Ca3MgO4 (Cmmm), uniaxially strained by +0.8% along [001] by MACE-MPA-0+D3(BJ) (machine-learned potential) → volume 13 Å³/atom
LaFBr2 (P63/mmc), uniaxially strained by +1.5% along [11-20] by PET-MAD-S 1.6+D3(BJ) (machine-learned potential) → volume 27 Å³/atom